MnOF2 (100) surface (space group P2_1/c), outermost layer F, subsurface Mn, from the bulk band edges / DFT-r2SCAN / VBM depth below vacuum: 5.77 eV
Na2BeGeO4 (102) surface (space group P2_1/c), outermost layer NaO, subsurface Na, from the bulk band edges / DFT-HSE06 / VBM depth below vacuum: 6.83 eV
Ba3Sb2O6 (01-1) surface (space group P-1), outermost layer Ba, subsurface O, from the bulk band edges / DFT-HSE06 / VBM depth below vacuum: 4.01 eV
Bi2(SO4)3 (space group R-3), (0001) surface, ending in BiO3 over S3O3, from the bulk band edges / DFT-r2SCAN / VBM depth below vacuum: 7.82 eV
Sn2WO5 (100) surface (space group P2_1/c), outermost layer O, subsurface Sn, from the bulk band edges / r²SCAN+rVV10 / VBM depth below vacuum: 5.85 eV
strontium nickel niobate (Sr3NiNb2O9) (space group P-3m1), (01-12) slab, outermost layer a half-occupied layer of O, subsurface SrNbO, from the bulk band edges / DFT-HSE06 / VBM depth below vacuum: 6.25 eV
C4H8Cl2NpO3 (110) surface (space group C2/c), outermost layer H (out of HC), subsurface H, C, a half-occupied layer of H, a half-occupied layer of C, a half-occupied layer of H, C, O, C (out of HC) and O, from the bulk band edges / r²SCAN+rVV10 / VBM depth below vacuum: 5.89 eV
calcium pyrotantalate (Ca2Ta2O7) (space group C2/m), (021) slab, outermost layer O, subsurface O, from the bulk band edges / DFT-HSE06 / VBM depth below vacuum: 8.78 eV
ordered Hg0.4Cd0.4Zn0.2Se (001) surface (space group I-4m2), outermost layer a half-occupied layer of Hg, subsurface Se and Hg, from the bulk band edges / DFT-HSE06 / VBM depth below vacuum: 5.61 eV
trirutile-type Al2TeO6 (100) surface, outermost layer 3 O, subsurface Al2Te, from the bulk band edges / DFT-HSE06 / VBM depth below vacuum: 9.70 eV
CuMg2O3 (001) surface (space group C2/m), outermost layer Mg, subsurface O, from the bulk band edges / DFT-r2SCAN / VBM depth below vacuum: 3.82 eV
AgRuO3 (01-12) surface (space group R-3), outermost layer O, subsurface Ru, from the bulk band edges / DFT-HSE06 / VBM depth below vacuum: 6.56 eV
ordered CuIn0.5Al0.5S2 (001) surface (space group I-42m), outermost layer a half-occupied layer of Cu, subsurface 2 S, from the bulk band edges / DFT-r2SCAN / VBM depth below vacuum: 4.89 eV
Gd2(C3H2O6)3·6H2O (01-12) surface (space group R32), outermost layer O (out of HO), subsurface H (out of HO) and CHO, from the bulk band edges / r²SCAN+rVV10 / VBM depth below vacuum: 7.04 eV
alpha-strontium metatantalate (201) surface, outermost layer 2 O, subsurface SrO2, from the bulk band edges / DFT-HSE06 / VBM depth below vacuum: 7.21 eV
Cs2ZnCl4 (space group Pnma), (001) surface, ending in Cs over 2 Cl, from the bulk band edges / r²SCAN+rVV10 / VBM depth below vacuum: 6.53 eV
Rb2Se2 (11-20) surface (space group P-62m), outermost layer 2 Rb, subsurface Rb and 6 Se, from the bulk band edges / r²SCAN+rVV10 / VBM depth below vacuum: 3.00 eV
ordered Mg0.25Hg0.75Te (110) surface (space group Pmn2_1), outermost layer MgTe, subsurface HgTe, from the bulk band edges / DFT-HSE06 / VBM depth below vacuum: 5.45 eV
Na3NiH5 (space group Cmcm), (111) surface, ending in Na over Na and 2 H, from the bulk band edges / DFT-r2SCAN / VBM depth below vacuum: 2.52 eV
Sr3CoIrO6 (space group R-3c), (10-11) surface, ending in Sr over O, from the bulk band edges / DFT-HSE06 / VBM depth below vacuum: 4.27 eV
BaSn2O2(OH)2 (10-1) surface (space group P2_1/m), outermost layer H (out of OH), subsurface O (out of OH) and H, from the bulk band edges / r²SCAN+rVV10 / VBM depth below vacuum: 4.25 eV
C6H2Cl4InN2S4 (001) surface (space group Cmcm), outermost layer 0.5 Cl (out of S2Cl), subsurface a half-occupied layer of InCl2, N, S2Cl0.5 (out of S2Cl), 2 C, C2H2, 2 C and S2Cl, from the bulk band edges / DFT-HSE06 / VBM depth below vacuum: 6.85 eV
beta-cobalt sulfate (100) surface, outermost layer O, subsurface S and 3 O, from the bulk band edges / DFT-HSE06 / VBM depth below vacuum: 10.38 eV
AgMg2GaTe4 (110) surface (space group I-42m), outermost layer AgGaTe2, subsurface Te, from the bulk band edges / r²SCAN+rVV10 / VBM depth below vacuum: 5.68 eV
MgBeS2 (110) surface (space group I-42d), outermost layer S, subsurface MgBe, from the bulk band edges / DFT-r2SCAN / VBM depth below vacuum: 6.54 eV
MgGa2SnAs4 (101) surface (space group I-42m), outermost layer Sn, subsurface As, from the bulk band edges / DFT-HSE06 / VBM depth below vacuum: 5.28 eV
niobium nitride (NbN) (space group I4_1md), (103) slab, outermost layer N, subsurface NbN, from the bulk band edges / DFT-HSE06 / VBM depth below vacuum: 4.02 eV
Sr4Ga(CN2)N3 (001) surface (space group P2_1/c), outermost layer a half-occupied layer of Sr, subsurface a half-occupied layer of Sr, N, 2 N, Sr, SrGaCN, N, N, SrGaCN, Sr, 2 N, N and 2 Sr, from the bulk band edges / DFT-HSE06 / VBM depth below vacuum: 2.57 eV
RhTaO4 (101) surface (space group I4_1md), outermost layer a half-occupied layer of Rh, subsurface O, from the bulk band edges / DFT-r2SCAN / VBM depth below vacuum: 5.76 eV
dicalcium magnesium disilicate (Ca2MgSi2O7) (space group P2_1/c), (10-1) slab, outermost layer a half-occupied layer of O, subsurface Ca, a half-occupied layer of O and Mg, from the bulk band edges / DFT-HSE06 / VBM depth below vacuum: 6.62 eV
Cu2SiSe2S (310) surface (space group Cmc2_1), outermost layer Se (out of SiSe2S), subsurface Cu, SiSeS (out of SiSe2S) and Cu, from the bulk band edges / DFT-r2SCAN / VBM depth below vacuum: 5.13 eV
ordered Ba0.5Ca0.5As (10-11) surface (space group P-6m2), outermost layer a half-occupied layer of As, subsurface Ba, from the bulk band edges / DFT-HSE06 / VBM depth below vacuum: 3.73 eV